Calculated properties

Within HSE06, Ga3Al2BAs6 [P3m1] (+1.6% biaxial strain in the (0001) plane) is found to have a cell length a of 3.984 angstrom, a c lattice constant of 19.16 angstrom, a mass per unit volume of 4.564 g/cc, a mean NN distance of 2.377 angstrom, a distance from arsenic to the closest atom in its first coordination shell of 2.060 angstrom and a longest As bond length in the first coordination shell of 2.467 angstrom.